DFT results

| compound | space group | case | theory | result | experiment |
|---|---|---|---|---|---|
| triclinic CuMn2Ti3P6O24 | P1 | - | r²SCAN+U | absolute difference between majority- and minority-spin VBM energies 0.65 eV; opposite-spin conduction band edge above the CBM 0.48 eV | - |
| orthorhombic Cs2SbAs | Imm2 | - | r²SCAN+rVV10 | nearest-neighbour bond length d(Sb–As) 2.69 Å; nearest-neighbour bond length d(Cs–As) 3.64 Å | - |
| tetragonal InIr4Ti5 | P4/mmm | - | r2SCAN meta-GGA | unscreened free-carrier plasma energy ħω_p 3.55 eV; lowest principal unscreened plasma frequency 2.43 eV; energy of the lowest-lying plasmon 12.98 eV; solar absorptivity of the opaque material 45 %; T_vis of a 10 nm film 14 %; spectral width of the hyperbolic regime 0.00 eV | - |
| orthorhombic RuWP | Pnma | - | r2SCAN meta-GGA | volume 13.4 Å³/atom | - |
| Ca2Pd4GaAs3 | P-4m2 | - | r2SCAN meta-GGA | spectral width of the hyperbolic regime 0.00 eV; average imaginary part of the interband relative permittivity (800–2500 nm) 32 | - |
| orthorhombic AlSc2B6 | Pbam | - | r2SCAN meta-GGA | maximum ρλ over the transport axes 65.4 ×10⁻¹⁶ Ω m² | - |
| triclinic Bi2TlBr7 | P-1 | - | r²SCAN+rVV10 | energy above hull (E_hull) 16 meV per atom; cohesive energy per atom 2.62 eV per atom; mass density 5.86 g/cm^3; SOC-corrected formation energy -0.751 eV per atom | - |
| tetragonal Au2RhY | P4/mmm | - | r2SCAN meta-GGA | spectral width of the hyperbolic regime 0.00 eV; average imaginary part of the interband relative permittivity (800–2500 nm) 25 | - |
| tetragonal PdIr3Sr2As4 | P-4m2 | - | r2SCAN meta-GGA | mean Bader charge on strontium atoms 1.41 e; mean Bader charge on iridium atoms -0.69 e; mean Bader charge on palladium atoms -0.25 e; mean Bader charge on arsenic atoms -0.12 e | - |
| triclinic C11H9Cl2N3O | P-1 | - | r²SCAN+rVV10 shifted to the HSE06 gap | refractive index in the long-wavelength limit 1.81; ion-clamped dielectric constant 3.29; refractive index at a wavelength of 589 nm 1.86; birefringence Δn at long wavelengths 0.272; 589 nm birefringence 0.326; V-number 21 | - |
| NaCl-type holmium polonide | - | - | r²SCAN+rVV10 | mass density 10.2 g/cm^3 | - |
| cubic Sc7Sb | Fm-3m | - | r2SCAN meta-GGA | nearest-neighbour bond length d(Sc–Sb) 3.24 Å; nearest-neighbour spacing d(Sc–Sc) 3.24 Å | - |
| orthorhombic Sn5Y2 | Pmmn | - | r2SCAN meta-GGA | ΔHf -0.55 eV per atom | - |
| monoclinic chromous phosphate | P21/c | - | r²SCAN+U shifted to the HSE06 gap | direct absorption edge (α = 1 μm⁻¹) 4.02 eV; calculated energy difference ΔE (absorption onset minus band gap) 0.08 eV; direct absorption edge (α = 10 μm⁻¹) 4.07 eV; direct optical absorption coefficient α at λ = 589 nm 0.00 per μm; ideal PCE at 0.5 μm absorber thickness (direct transitions only) 0.0 % | - |
| triclinic C12H30N2O14 | P-1 | - | r²SCAN+rVV10 shifted to the HSE06 gap | refractive index in the long-wavelength limit 1.56; ion-clamped dielectric constant 2.44; refractive index at a wavelength of 589 nm 1.57; birefringence Δn at long wavelengths 0.124; 589 nm birefringence 0.132; V-number 60 | - |
| tetragonal GaInMgTe4 | I-4 | - | r²SCAN+rVV10 | band gap pressure coefficient -87.9 meV/GPa; calculated hydrostatic deformation potential of the gap (dE_g/dlnV) 2.65 eV; hydrostatic bulk modulus 30.2 GPa | - |
| tetragonal AuRuY2C | P4/mmm | - | r2SCAN meta-GGA | reflectance trough wavelength 540 nm; R_min at the reflectivity dip 44 % | - |
| elemental silicon clathrate VIII | - | - | r2SCAN meta-GGA | bulk modulus B 87 GPa | Si (Fd-3m): bulk modulus = 98 GPa (isothermal) |
| Y4Ir7Ge6 | Im-3m | 193Ir Mössbauer spectrum | r2SCAN meta-GGA | average isomer shift relative to Ir metal -0.20 mm/s | - |
| monoclinic Ga5In2Zn4 | C2/m | - | r2SCAN meta-GGA | imaginary dielectric function ε2 (interband only) at 3 eV 10; imaginary dielectric function ε2 (interband only) at 5 eV 2.6 | - |
| orthorhombic SnPtNi14 | Amm2 | - | r2SCAN meta-GGA | maximum ρλ over the transport axes 12.1 ×10⁻¹⁶ Ω m²; spin polarization of the current 61 % | - |
| tetragonal Au2Pd9Sb | P4/mmm | - | r2SCAN meta-GGA | colour parameter L* 83; colour parameter a* 1; colour coordinate b* 4; C* 4 | - |
| CaSb2F12 | C2 | - | r²SCAN+rVV10 | average electron effective mass 0.85 m0 | - |
| orthorhombic Cu2Pd5Ti | Pbam | - | r2SCAN meta-GGA | unscreened free-carrier plasma energy ħω_p 3.79 eV; lowest principal unscreened plasma frequency 2.94 eV; energy of the lowest-lying plasmon 8.29 eV; negative of the ratio of the real to the imaginary part of the permittivity at 633 nm 0.35; solar absorptivity of the opaque material 33 %; T_vis of a 10 nm film 15 % | - |